First-principles data

compound	symmetry	system	functional	total magnetic moment per atom [μ_B/atom]
MgMnTe2	P3m1	at the lattice parameters of MgZnTe2	rSCAN	1.2
MnCo2Pd	P4mm	+3% uniaxial strain along [110]	DFT (PBE)	1.9
Cu5NiO4	Pmn2_1	-	PBE+U	0.3
HfMoSe4	P4/mmm	-	PBE+rVV10L	0.3
La2ScVO6	P4/mmm	-	DFT (PBEsol)	0.2
Pr3ZnC	Pm-3m	at the lattice parameters of Pr3CdC	DFT (PBE)	1.5
BaMnSe2	R-3m	pressurized to 6 GPa	revPBE	1.2
MnFePd6	Fm-3m	-	DFT (PBEsol)	1.1